First-principles data

| formula | symmetry | system | method | remark | result |
|---|---|---|---|---|---|
| amorphous Ga-Zn-O with Ga:Zn = 2:1 | - | Ga atom (neighbours O at 1.86, 1.94, 1.98 and 2.03 Å; H at 1.86 Å; nearest metal Zn at 2.88 Å; 1.86 Å from the defect) with the most spin in its sphere at an O vacancy holding two H (charge +1; as H2; the missing O was bonded to 2 Ga and 2 Zn; nearest metals Ga at 2.2 Å, Ga at 2.3 Å, Zn at 2.3 Å, Zn at 2.4 Å and Zn at 3.4 Å) | HSE06 on r²SCAN geometries | a learned potential made the glass; this form is never the stable one in HSE06 | spin-up minus spin-down s-electron count in the atomic PAW sphere 0.065 electrons; spin-up minus spin-down p occupancy of the atom's PAW sphere 0.059 electrons; d-projected spin population within the atomic PAW sphere 0.019 electrons |
| amorphous In-Ga-O with In:Ga = 1:1 | - | In atom (bonded to 5 O; 2.58 Å from the defect) at interstitial H (charge +1; as a hydroxyl; nearest metals In at 2.4 Å, Ga at 2.4 Å, Ga at 2.5 Å, In at 2.6 Å and In at 3.8 Å) | DFT-r2SCAN | such values missed their lab check, which had only other elements; a learned potential made the glass | quadrupole coupling constant C_Q of ¹¹⁵In 182 MHz; ηQ 0.42 |
| TiO2(110) (rutile, initially clean) + 3.5 HBr(ads) per nm² | - | removal of one surface atom as H2O(g), lateral cell area of 1.15 nm² | RPBE//r²SCAN+rVV10 | not checked against measurements; a rebuilt layer, which a real surface needn't reach; an upper bound; sensitive to the slab's thickness | ΔE_rem (minimum over sites found, any ligands supplied by the surface) 0.60 eV |
| clean Ge(100)-p(2×2) with buckled dimers | - | band of the umbrella of CH3 bonded to N (2 modes per cell) at the reacting site after the step SiMe3(NMe2) → SiMe3* + NMe2*, lateral cell size 1.3 nm² | r²SCAN+rVV10 | the product may have lower forms | portion of the band attributable to the stated motion 75 % |
| cubic elemental ruthenium (Ru) | No. 225 | (111)[1-10] shear loading, all other σij = 0 | DFT-PBEsol | - | shear force per unit deformed area at 1.4% shear strain 2.17 GPa; shear force per unit deformed area at 3.5% shear strain 5.44 GPa; shear force per unit deformed area at 7% shear strain 11.3 GPa |
| bare Ir(111) | - | band of the antisymmetric C-H stretch of CH3 bonded to N (the highest in wavenumber of 3 such; 2 modes per cell) at the reacting site after the step Ti(NMe2)4 → Ti(NMe2)3* + NMe2*, 1.0 nm² cell | r²SCAN+rVV10 | such values missed their lab check in r2SCAN+rVV10; the product may have lower forms | intensity-weighted centroid of the harmonic frequencies 3132 cm⁻¹; anharmonic wavenumber ν̃_anh (Morse approximation) 2997 cm⁻¹; harmonic frequency with H replaced by D 2314 cm⁻¹ |
| alpha-aluminum(III) oxide | No. 167 | pair made of a Hf substitutional on Al and a Ge substitutional on Al (Hf_Al–Ge_Al), charge +1, spin 1/2, about C3 symmetry, nucleus: Hf with 6 O at 2.03 to 2.06 Å, part of the defect, 2.78 Å from the atom with the most spin | PBEsol on HSE06 geometries | this charge is never the stable one | Voronoi spin population of the atom 0.024 electrons |
| post-reaction complex of the ligand exchange WOF4 + Al(CH3)2Cl → WOClF3 + Al(CH3)2F in the gas phase | - | spin multiplicity 1 | PBE0-D3(BJ)//ωB97X-D3(BJ) (ωB97X-V for some structures) | not checked against measurements | enthalpy minus the summed enthalpies of the isolated reactants, all at 298 K -111.9 kJ mol⁻¹ |
| H-decorated V_S near the interface between amorphous Al2O3 and monolayer MoS2 | - | 1.5 Å inside the MoS2 monolayer, measured from interface 1 | HISS | one site in one model; the passivant doesn't stay bonded at the defect; its depth differs with its charge; the same calculation in HSE06 missed its lab check | trap level Et(+1/0) measured from EV of the MoS2 monolayer 0.94 eV |
| cubic ordered Ga0.25Al0.75P | No. 215 | I substitutional on P (I_P), atomically ordered alloy | DFT-HSE06 | - | distance between I and its nearest neighbor Al in the +2 charge state 2.75 angstrom; off-center displacement of I (charge state +2) 0.02 angstrom; distance between I and its nearest neighbor Al in the 0 charge state 2.72 angstrom; off-center displacement of I (charge state 0) 0.10 angstrom |
| In(OH)2(H2O)–AsH2 + H3O⁺(aq) (In–As acid hydrolysis, InAs cluster model) | - | 1 M etchant, +2 explicit H2O, hydrolytic cleavage | PBE0-D3(BJ)/SMD//B3LYP-D4 | this method missed its lab check; the change with temperature is unreliable; the metal has fewer neighbors than in many solids, so may react far more easily than its film; the metal may hold too few waters; ωB97M-V's barriers on metals are below measured ones | log10 of the reaction rate per bond in 1/s from the Eyring equation at 80 °C with 1 M etchant -0.1; log10 of the reaction rate per bond in 1/s from the Eyring equation at 160 °C with 1 M etchant 2.2 |
| amorphous Ga-Zn oxide (Ga:Zn = 1:1) | - | O atom (bonded to 2 Ga and 1 Zn; 3.50 Å from the defect) at an O vacancy (charge +2; the missing O was bonded to 1 Ga and 3 Zn; nearest metals Ga at 2.1 Å, Zn at 2.2 Å, Zn at 2.3 Å, Zn at 2.4 Å and Zn at 3.7 Å) | DFT-r2SCAN | not checked against measurements; a learned potential made the glass; without the cell's charged background, about 0.2 eV higher per unit of positive charge; with the core hole its sign may differ | initial-state contribution to the O 1s binding energy shift from the average over O atoms in the defect-free film 0.28 eV; initial-state chemical shift of the O 1s XPS binding energy from the same atom's defect-free value 0.10 eV |
| gaseous Mo(PF3)5 | - | name: pentakis(trifluorophosphine)molybdenum | G0W0@ωB97X-D3(BJ)//ωB97X-D3(BJ) | not checked against measurements | binding energy of occupied level 1 counted down from the HOMO, degenerate levels counted once 9.0 eV; binding energy of occupied level 2 counted down from the HOMO, degenerate levels counted once 9.2 eV; binding energy of occupied level 3 counted down from the HOMO, degenerate levels counted once 12.3 eV; binding energy of occupied level 4 counted down from the HOMO, degenerate levels counted once 13.0 eV; binding energy of occupied level 5 counted down from the HOMO, degenerate levels counted once 13.6 eV; binding energy of occupied level 6 counted down from the HOMO, degenerate levels counted once 14.6 eV |
| quartz-type germanium(IV) oxide | - | pair made of an interstitial H atom and an interstitial H atom (H_i–H_i), charge 0, C2 symmetry, atom: the other of the defect's two H, with 1 H as neighbours | DFT-r2SCAN | - | on-site IFC along the stiffest principal axis (rest of the lattice fixed) 37.2 eV/Å²; intermediate principal value of the onsite force-constant tensor Φii (all other atoms clamped) 2.00 eV/Å²; on-site force constant along the softest direction (all other atoms fixed) 1.03 eV/Å²; EZP(H) − EZP(D) in the harmonic approximation 66 meV |
| interstitial H in amorphous Ga-Sn-O with an Ga/Sn atomic ratio of 1/1 | - | mean across sites | DFT-HSE06 | a learned potential made the glass; not checked against measurements; the RPA puts such levels lower in energy; some of its traps are shallow in r2SCAN, and may ionise in a larger cell | trap depth Ec − Et (-/+) -0.46 eV; position of the +1/-1 charge-state transition below the conduction band bottom, once each charge state has taken any downhill hop -0.44 eV |
| Li-doped monoclinic Hf0.5Zr0.5O2 (P21/c) with Li on 6.25% of cation sites and charge-compensating vacancies on 4.69% of O sites | - | zero stress, one Hf15Zr15Li2O61 special quasirandom structure (SQS) | r²SCAN+rVV10 | - | theoretical density 7.558 g/cm³; effective polar optical phonon frequency 346 cm⁻¹ |
| reaction SiH3CH3* → SiH2CH3* + H* on Si-terminated CoSi2(111) precovered with 6.3 CH2CHCH2 per nm² | - | simulation cell of 1.12 nm² in the surface plane | harmonic transition-state theory on RPBE//rev-vdW-DF2 | the surface itself rearranges; the layer rearranges into a higher form than its reference, and a lower one may exist; the search may have missed a lower arrangement of the layer; no saddle was found on the path | log10 of the reverse rate coefficient in s⁻¹ per surface site at 300 °C, for unit coverages of the reacting species 0.5 |
| cubic columbium (Nb) | No. 229 | Cr on Nb's site at the top of the slip by 1/2[1-11] on (110) | RPBE on r²SCAN geometries | not checked against measurements; this method finds another magnetic state | E_seg at the site nearest the fault plane, negative for binding 0.047 eV; segregation energy at the lowest-energy site near the fault (negative = bound) -0.006 eV |
| hydroxylated m-HfO2(-111) surface (OH coverage: 2.3 nm⁻² terminal, 2.3 nm⁻² bridging) | - | band of the bend of OH bonded to Hf and Zr (mixed with the Zr-O stretch of OH bonded to Hf and Zr; symmetric Hf-O stretch of OH bonded to two Hf; the lower in wavenumber of 2 such; one mode per cell) at the reacting site after the step O-H* + ZrCl4 → O-ZrCl3* + HCl, lateral cell size 1.3 nm² | r²SCAN+rVV10 | the product may have lower forms; less sure, as it couples to atoms that were held | portion of the band attributable to the stated motion 34 % |
| bulk InP (F-43m) in which Ga substitutes for 6.25% of the In (N_Ga = 1.2×10²¹ cm⁻³) | - | ordered doping with neutral centers, lattice parameters constrained to undoped r2SCAN+rVV10 values, excluding spin-orbit coupling | DFT-r2SCAN | not checked against measurements | folding-corrected conduction band slope dE/dk relative to the undoped band's, at the energy one electron per dopant would fill up to 1; Bloch spectral weight of the unfolded CB where EF would lie if each dopant donated one electron 95 %; gallium admixture in the conduction band at the level reached if each dopant gave one electron 5.0 %; wavefunction weight of the undoped conduction band on the replaced atom, at the nominal Fermi level for one electron per impurity atom 3.7 % |
| 29.8 H/nm² adsorbed on the initially bare 4H-SiC (11-20) surface | - | removal of one surface atom as CH4(g), lateral cell area of 1.07 nm² | RPBE//r²SCAN+rVV10 | not checked against measurements; a rebuilt layer, which a real surface needn't reach; an upper bound | ΔE_rem (minimum over sites found, any ligands supplied by the surface) 1.63 eV |
| NH-terminated TiN(111) (1 ML of NH on the sites of the next N layer) | - | N atom (in C6H18N3Zr; bonded to 2 C and Zr; accepting an H bond from N; one of 3 alike) of the adsorbed product of the step N-H* + Zr(NMe2)4 → N-Zr(NMe2)3* + HNMe2, coverage = 1.08/nm2 | r²SCAN on r²SCAN+rVV10 geometries | an idealized termination; the product may have lower forms | N Bader charge (ground state) -1.30 e; initial-state N 1s CLS range over like atoms (max − min) 0.08 eV |
| the gas-phase ligand exchange In(CH3)3 + SnCl4 → In(CH3)2Cl + Sn(CH3)Cl3 | - | - | transition-state theory with Eckart tunneling on PW6B95-D3(BJ)//ωB97X-D3(BJ) | not checked against measurements | log10 of the high-pressure-limit rate constant (cm³ molecule⁻¹ s⁻¹) at 100 °C -16.8; log10 of the high-pressure-limit rate constant (cm³ molecule⁻¹ s⁻¹) at 200 °C -16.5; log10 of the high-pressure-limit rate constant (cm³ molecule⁻¹ s⁻¹) at 300 °C -16.2; log10 of the high-pressure-limit rate constant (cm³ molecule⁻¹ s⁻¹) at 400 °C -16.1 |
| nitrided GeO2 on Ge(001) | - | Ge atom (bonded to 1 F at 1.75 Å and 3 Ge at 2.40 to 2.44 Å; bonded to the added F; 1.1 Å into the Ge from the interface) at a Ge dangling bond (backed by three Ge) with added F (charge 0; 0.7 Å into the Ge from the interface) in a stack | DFT-HSE06 | one small model of the interface | IAO atomic charge of germanium in the electronic ground state 0.49 e |
| amorphous SiO2 with 2.1 OSiMe3 and 2.1 OH per nm² | - | surface Si atom (bonded to O and 2 C, and to O of the adsorbate; 1.2 Å below the adsorbate-free surface's top heavy atom) beside reacted EtCOOH (turned into C4H9O2 (with CH3 from the slab, on Si)), coverage 0.69 per nm² | r²SCAN+rVV10 | one small patch, and a learned potential made the glass; the surface is metastable, as it has a lower form; other products may be lower | interatomic distance between bonded Si and O atoms 1.65 angstrom; interatomic distance between bonded Si and C atoms 1.85 angstrom; Si–O(ads) bond length 1.64 angstrom |
| a 3-atom Nb cluster on bare cubic TaN(100), distorted | - | lowest form found, unreacted with the surface | r²SCAN+rVV10 | this method missed its lab check; rests on an intact structure that is metastable against reacting with the surface; the program warned about an electronic state; the slab's magnetism may be an artefact; a soft, vacancy-free slab, unlike the real crystal | dissociation energy for loss of one atom as an isolated adatom 1.54 eV |
| surface reaction Si2H6* + Cl* → SiH3SiH2* + HCl* on an Si/Ti-terminated C54-TiSi2(131) slab in the a < b < c axis setting | - | - | RPBE//rev-vdW-DF2 | only an estimate, as no saddle converged; a reactant or product has no intact minimum | activation energy Ea (reference: reactants adsorbed separately) 2.19 eV |
| gaseous GaH2(NEt2) | - | name: (diethylamido)dihydridogallium | binary-encounter-Bethe (BEB) theory on G0W0 levels//ωB97X-D3(BJ) | not checked against measurements | Maxwellian EII rate coefficient at kT_e = 2 eV 5e-16 m³/s; Maxwellian EII rate coefficient at kT_e = 3 eV 3.8e-15 m³/s; Maxwellian EII rate coefficient at kT_e = 5 eV 2.4e-14 m³/s; Maxwellian EII rate coefficient at kT_e = 10 eV 1.3e-13 m³/s |
| pristine GaN(10-10) | - | ordered monolayer of the carboxylic acid C12H25NO2 (R-COOH → RCOO* + H*, R = 11-aminoundecyl, H* on a surface anion) | rev-vdW-DF2 | this kind of calculation missed its lab check | energetically most favorable coverage on a per-molecule basis (out of 2.43, 3.04 and 4.06) 3.04 molecules/nm² |
| neutral hydrolysis of the Si–O bond in the Ti silicate model cluster SiF3-OTi(OH)3 in water | - | +3 explicit H2O, pure H2O, associative | LC-ωPBE-D3(BJ)/SMD//B3LYP-D4 | this method missed its lab check; includes the metal's uptake of water; the metal may hold too few waters; forms with a further bridge, which can be much lower, were left out | ΔGRC relative to isolated reactants (T = 25 °C) 2.1 kJ mol⁻¹; first transition-state free energy with respect to infinitely separated reactants (silicon–oxygen bond formation and hydrogen transfer, 25 °C) 24.6 kJ mol⁻¹; Gibbs free energy of the first intermediate (adduct) relative to the separated reactants at 25 °C -9.1 kJ mol⁻¹; Gibbs free energy change from the isolated reactants to the second transition state (hydrogen transfer) at 25 °C 28.5 kJ mol⁻¹; ΔG(IM2) relative to isolated reactants (adduct, T = 25 °C) 10.9 kJ mol⁻¹; product-complex free energy at 25 °C, referenced to the free reactants -0.7 kJ mol⁻¹ |
| an O vacancy with added N near the interface of amorphous HfO2 on amorphous SiO2 (model 2) | - | 1.0 Å into the amorphous HfO2 from interface 1 | TASK | one site in one model; a metastable level in HSE06; includes a wider rearrangement of the stack; an unsure charge correction; the same calculation in HSE06 missed its lab check | +4/+3 trap level above the valence band edge of amorphous HfO2 1.36 eV |
| otherwise H-terminated Si(001)-(2×1) with nonrebonded SB steps | - | reaction GeCl4(g) → GeCl3* + Cl* (dissociative adsorption) at two neighbouring atoms of a step's edge (bare Si and bare Si), 4.73 nm² slab cell | rev-vdW-DF2//r²SCAN+rVV10 | not checked against measurements | adsorption energy prior to reaction, negative for binding -0.42 eV; reaction energy from separated reactants to product -2.95 eV |